{"formula": "tetragonal Be₃CoO₄", "sg": "I4̄2m, #121", "xc": "r2SCAN meta-GGA", "hole effective mass mh* harmonically averaged over directions [m_e]": 6.287, "maximum atom-resolved spin moment [μ_B]": 2.353}
{"formula": "monoclinic TaNbV₂O₁₀", "sg": "Pm, #6", "xc": "DFT (PBEsol)", "hole effective mass mh* harmonically averaged over directions [m_e]": 2.388, "GH [GPa]": 47.17, "E_VRH [GPa]": 127.5, "Poisson's ratio νH in the Hill approximation": 0.351, "speed of sound (longitudinal, polycrystalline) [km/s]": 6.468}
{"formula": "CaO", "experimental value": "shear modulus = 74 GPa (rock salt, 273 K, Hill average of single-crystal constants, ultrasonic pulse), Young's modulus = 181 GPa (polycrystal, 273 K), C11 = 224 GPa (cubic), C12 = 59 GPa (NaCl type, single crystal, 298 K, adiabatic)", "xc": "PBE+D3", "hole effective mass mh* harmonically averaged over directions [m_e]": 0.851, "GH [GPa]": 78.52, "E_VRH [GPa]": 190.3, "second-order elastic constant C11 [GPa]": 221.8, "second-order elastic constant C12 [GPa]": 54.38}
{"formula": "Li2BiNbO6", "sg": "Amm2", "xc": "r2SCAN meta-GGA", "hole effective mass mh* harmonically averaged over directions [m_e]": 3.380}
{"formula": "CdCl₂", "case": "two-dimensional crystal", "xc": "PBEsol+D3", "hole effective mass mh* harmonically averaged over directions [m_e]": 0.954, "average in-plane Young's modulus Y2D [N/m]": 29.48}
{"formula": "Rb2Li2TeSe3", "sg": "P3m1", "case": "at 0.5 GPa", "xc": "PBE+D3(BJ)", "remark": "doubtful", "hole effective mass mh* harmonically averaged over directions [m_e]": 1.109}
{"formula": "rock-salt KBr", "sg": "Fm3̄m, #225", "case": "at 2 GPa", "xc": "rSCAN", "hole effective mass mh* harmonically averaged over directions [m_e]": 1.193}
{"formula": "Al4P3As", "sg": "Amm2", "case": "+2.4% uniaxial strain along [010]", "xc": "DFT (PBEsol)", "hole effective mass mh* harmonically averaged over directions [m_e]": 0.321, "strain energy per atom [meV atom⁻¹]": 4.273, "longitudinal stress in uniaxial tension (+) or compression (−) [GPa]": 2.693}
{"formula": "trigonal InAl₅N₆", "sg": "P3m1, #156", "xc": "RPBE", "hole effective mass mh* harmonically averaged over directions [m_e]": 0.773}
{"formula": "tetragonal BaSr₂Sn₃O₉", "sg": "P4/mmm, #123", "case": "+1.6% biaxial strain in the (001) plane, other dimensions held", "xc": "DFT (PBEsol)", "remark": "doubtful", "hole effective mass mh* harmonically averaged over directions [m_e]": 1.085}
{"formula": "alpha-LiH₂N", "xc": "optB88-vdW", "hole effective mass mh* harmonically averaged over directions [m_e]": 4.257}
{"formula": "24R-SiC", "case": "+2% biaxial strain in the (0001) plane", "experimental value": "SiC (6H, P63mc): hole mass = 1 m_e (p-type, Hall measurements)", "xc": "GFN1-xTB (tight binding)", "hole effective mass mh* harmonically averaged over directions [m_e]": 0.758, "strain energy per atom [meV atom⁻¹]": 13.35, "mean biaxial stress (tension positive) [GPa]": 9.178}
{"formula": "InAlMgO4", "sg": "R3m", "case": "+4.5% shear strain between [11-20] and [0001]", "xc": "DFT-LDA", "remark": "doubtful", "hole effective mass mh* harmonically averaged over directions [m_e]": 2.117}
{"formula": "tetragonal Li₂SrTa₂O₇", "sg": "I4/mmm, #139", "case": "on the lattice of Li2CaTa2O7", "xc": "LAK", "hole effective mass mh* harmonically averaged over directions [m_e]": 1.538}
{"formula": "rhombohedral Hf₈O₁₃", "sg": "R3̄, #148", "xc": "DFT (PBE)", "remark": "doubtful", "hole effective mass mh* harmonically averaged over directions [m_e]": 0.709}
{"formula": "orthorhombic GeSiO₄", "sg": "C222₁, #20", "xc": "RPBE", "hole effective mass mh* harmonically averaged over directions [m_e]": 2.748}
{"formula": "MgZnSe2", "sg": "P3m1", "xc": "DFT (PBE)", "hole effective mass mh* harmonically averaged over directions [m_e]": 0.347, "GH [GPa]": 19.37, "E_VRH [GPa]": 51.42, "relative total energy (R3m phase taken as zero) [meV atom⁻¹]": 0.52, "Poisson's ratio νH in the Hill approximation": 0.328}
{"formula": "HYO2", "sg": "Pnma", "xc": "DFT (PBEsol)", "hole effective mass mh* harmonically averaged over directions [m_e]": 2.919}
{"formula": "Sc2InAlO6", "sg": "R3", "case": "-1% biaxial strain in the (0001) plane", "xc": "DFT-LDA", "hole effective mass mh* harmonically averaged over directions [m_e]": 1.513}
{"formula": "MgCdZn2O4", "sg": "P3m1", "case": "+2% biaxial strain in the (11-20) plane, other dimensions held", "xc": "DFT (PBEsol)", "hole effective mass mh* harmonically averaged over directions [m_e]": 0.545, "strain energy per atom [meV atom⁻¹]": 8.383, "mean biaxial stress (tension positive) [GPa]": 5.233}
{"formula": "tetragonal SrSnO₂", "sg": "P4mm, #99", "xc": "DFT-LDA", "remark": "doubtful", "hole effective mass mh* harmonically averaged over directions [m_e]": 0.505}
{"formula": "trigonal BeZn₃S₄", "sg": "P3m1, #156", "xc": "DFT-LDA", "hole effective mass mh* harmonically averaged over directions [m_e]": 0.476}
{"formula": "Sb₄Se₃Te₃", "case": "two-dimensional crystal, +1.5% biaxial strain in its plane", "xc": "r2SCAN meta-GGA", "remark": "doubtful", "hole effective mass mh* harmonically averaged over directions [m_e]": 0.976}
{"formula": "zircon-type HfSiO₄", "case": "+1.2% uniaxial strain along [100]", "xc": "optB88-vdW", "hole effective mass mh* harmonically averaged over directions [m_e]": 2.259}